First-principles data

Task: estimate the r2SCAN+rVV10 result for Al<sub>8</sub>In<sub>3</sub>RuSb<sub>12</sub> in P1, #1.
Answer: ΔE<sub>f</sub> -0.12 eV atom⁻¹

Task: estimate the DFT (r2SCAN) result for Mg<sub>2</sub>GeO<sub>4</sub> (magnesium orthogermanate) in Imma, #74.
Answer: ΔE<sub>f</sub> -2.52 eV atom⁻¹

Task: estimate the DFT (r2SCAN) result for Nb4FeSi in P4/mcc.
Answer: ΔE<sub>f</sub> -0.26 eV atom⁻¹

Q: What does DFT (r2SCAN) give for ScIrSi2 in Pnma?
A: The ΔE<sub>f</sub> is -0.94 eV atom⁻¹.

Q: What does r2SCAN+rVV10 give for IrScLa in P4/nmm, #129?
A: The ΔE<sub>f</sub> is -0.74 eV atom⁻¹.

Q: What does hybrid DFT (HSE06) give for BeZnSi2As4 in I-42m?
A: The ΔE<sub>f</sub> is -0.25 eV atom⁻¹.

Task: estimate the DFT (r2SCAN) result for SnPa<sub>15</sub>N<sub>16</sub> in Im-3m, #229.
Answer: ΔE<sub>f</sub> -1.62 eV atom⁻¹

Task: estimate the r2SCAN+rVV10 result for ordered Mg<sub>0.8</sub>Zn<sub>0.2</sub>O in C2/m, #12.
Answer: ΔE<sub>f</sub> -2.74 eV atom⁻¹

Task: estimate the r2SCAN+U result for Mo<sub>15</sub>NbCa<sub>8</sub>O<sub>32</sub> in C2/m, #12.
Answer: ΔE<sub>f</sub> -2.36 eV atom⁻¹

Task: estimate the DFT (r2SCAN) result for Lu<sub>23</sub>Sr<sub>12</sub>SbO<sub>48</sub> in Cm, #8.
Answer: ΔE<sub>f</sub> -3.52 eV atom⁻¹

Task: estimate the DFT (r2SCAN) result for enargite-type copper thiophosphate.
Answer: ΔE<sub>f</sub> -0.37 eV atom⁻¹

Q: What does DFT (r2SCAN) give for ordered Ba<sub>0.5</sub>Ca<sub>0.5</sub>TiO<sub>3</sub> in Amm2, #38?
A: The ΔE<sub>f</sub> is -3.40 eV atom⁻¹.

Q: What does r2SCAN+rVV10 give for RuTi<sub>7</sub>S<sub>24</sub> in Cm, #8?
A: The ΔE<sub>f</sub> is -1.03 eV atom⁻¹.

Task: estimate the r2SCAN+rVV10 result for HgIBr (mercury(II) bromide iodide) in Cmc2<sub>1</sub>, #36.
Answer: ΔE<sub>f</sub> -0.43 eV atom⁻¹

Q: What does DFT (r2SCAN) give for SnAl<sub>2</sub>MgN<sub>4</sub> in I-42m, #121?
A: The ΔE<sub>f</sub> is -1.01 eV atom⁻¹.

Task: estimate the DFT (r2SCAN) result for K5CuSb2 in R-3m.
Answer: ΔE<sub>f</sub> -0.49 eV atom⁻¹

Q: What does DFT (r2SCAN) give for Cu54Ag18F in P4mm (no spin)?
A: The ΔE<sub>f</sub> is 0.04 eV atom⁻¹.

Task: estimate the DFT (r2SCAN) result for CrInCdS<sub>4</sub> in Imma, #74.
Answer: ΔE<sub>f</sub> -0.89 eV atom⁻¹

Q: What does r2SCAN+rVV10 give for In<sub>2</sub>MgGeN<sub>4</sub> in I-42m, #121?
A: The ΔE<sub>f</sub> is -0.43 eV atom⁻¹.

Q: What does DFT (r2SCAN) give for LaRb<sub>2</sub>IO<sub>6</sub> in R-3m, #166?
A: The ΔE<sub>f</sub> is -1.77 eV atom⁻¹.

Task: estimate the DFT (r2SCAN) result for Tl2Nb3Se6 in P-62m.
Answer: ΔE<sub>f</sub> -0.94 eV atom⁻¹

Task: estimate the r2SCANh result for Cu<sub>7</sub>LiGe<sub>8</sub>O<sub>8</sub>N<sub>8</sub> in Cm, #8.
Answer: ΔE<sub>f</sub> -0.71 eV atom⁻¹

Q: What does DFT (r2SCAN) give for Ag<sub>2</sub>Pt<sub>3</sub>Ca in P6/mmm, #191?
A: The ΔE<sub>f</sub> is -0.42 eV atom⁻¹.

Q: What does DFT (r2SCAN) give for LiGaS2 in Pna21?
A: The ΔE<sub>f</sub> is -1.19 eV atom⁻¹.